Formula & Symmetry & System & Functional & Computed E_g [eV] & measured \\
\hline
Nb2VAlO8 & #8 & alternating spin-up and spin-down (110) planes & HSE06 & 2.99 & - \\
CdZnMg4O6 & #5 & uniaxial strain ε = +1% along [010] & HSE06 & 3.65 & - \\
PdCaAs & #187 & - & AM05 & 0.00 & - \\
tetragonal CaTiO3 & I4/mcm & - & r²SCAN & 2.74 & CaTiO3 (Pnma): band gap 3.6 eV (approximate) \\
Cu7Ni5 & #156 & biaxially strained by +2.4% in the (0001) plane & vdW-DF2 & 0.00 & - \\
HfBa2OS3 & #71 & biaxially strained by -1% in the (001) plane & GW (G₀W₀@r2SCAN) & 3.03 & - \\
Cu2Rh3 & #166 & - & WC & 0.00 & - \\
Cs2CuNiCl6 & P-3m1 & - & r2SCAN+SOC & 0.00 & - \\